Crystal	Case	Method	Remark	Hydroxylation energy of the stoichiometric interface relative to O₂ and H₂ at 0 K, uncorrected [eV per OH added]
a shorted capacitor of polar (Pca21) Hf0.5Zr0.5O2 (001) between O-ended RuO2(100) electrodes	8 cation planes thick, ordered alloy, rutile RuO2 strained to fit the film, abrupt single-domain model, polarization counted from cubic fluorite, with 1/2 O added and 1/2 H added for each outermost cation at its top interface, polarized toward the top interface	r2SCAN+rVV10	not checked against measurements; an energy is sensitive to spin; the reference film became distorted at an interface; includes any change in the interface's reconstruction	-2.14